Simulation summary

- Ga4Se3S (Cm), Cm order with 50% unlike pairs: PBEsol+D3(BJ) (remark: doubtful: it includes the strain energy of another functional's geometry) energy relative to the Cm order with 39% unlike pairs -3.001 meV/atom